PBE predicts that Co3IrSiGe [Pm] has a D(E) averaged from about 0.4 eV below to about 0.4 eV above E_F of 0.897 states/eV per atom, a spin polarization near the Fermi level of -18.87 % and a maximum local spin moment of 0.945 μ_B. PBE predicts that nickel aluminum germanide (Ni7Al2Ge2) [#187] (-0.75% biaxial strain in the (0001) plane) has a D(E) averaged from about 0.4 eV below to about 0.4 eV above E_F of 0.511 states/eV per atom. PBE+D3(BJ) predicts that molybdenum rhenium sulfide (Mo3ReS8) [#44] (+5.4% shear strain between [001] and [010]) has a D(E) averaged from about 0.4 eV below to about 0.4 eV above E_F of 0.241 states/eV per atom, an E_strained − E_unstrained of 3.097 meV atom⁻¹ and a shear stress of 0.915 GPa. vdW-DF gives Ge2As2Te5 [#164] (P-3m1 order with 0% unlike pairs) a D(E) averaged from about 0.4 eV below to about 0.4 eV above E_F of 0.387 states/eV per atom.